Simulation summary

Task: estimate the r²SCAN result for MgZrNb2Al3 (space group P-6m2, no. 187).
Answer: net magnetic moment μ 0.0 μB/atom

Q: What does r²SCAN give for Ir2TiGe (space group Fm-3m, no. 225)?
A: The max. atomic moment is 0.71 Bohr magnetons, the Js is 0.39 T, the absolute DOS spin polarization at EF is 88 % and the energy gain of the FM state over the most stable alternative spin configuration is 39 meV per magnetic atom.